crystal & space group & functional & result \\
\hline
NbRe3 & P42/mmc & HSEsol+SOC & N(E) within ~0.2 eV of E$_{F}$ 0.649 states/eV per atom \\
Ag$_{2}$AuSc & P4mm & TM & N(E) within ~0.2 eV of E$_{F}$ 0.426 states/eV per atom; Fermi velocity averaged over the Fermi surface 5.890 10⁵ m/s \\
Mn2SiMoC4 & P3m1 & DFT-r2SCAN & N(E) within ~0.2 eV of E$_{F}$ 0.319 states/eV per atom; spin polarization near the Fermi level 30.75 %; maximum local spin moment 2.813 μ_B \\
In3P2 & R-3m & LDA+SOC & N(E) within ~0.2 eV of E$_{F}$ 0.285 states/eV per atom \\